First-principles data

Within DD-PBE0 on HSE06 geometries, W replacing Hf in ferroelectric orthorhombic hafnium oxide (charge -2, spin 1, about C1 symmetry, nucleus: Hf with 7 O at 2.05 to 2.24 Å, 3.39 Å from the atom with the most spin) (remark: hardly checked against measurements for such a metal; this charge is never the stable one; the electron may be partly the host's own; the isotropic part lacks core polarization) is found to have an isotropic ¹⁷⁷Hf hyperfine coupling a of 14.0 MHz and an axial ¹⁷⁷Hf hyperfine coupling b (A∥ = a + 2b) of -0.36 MHz.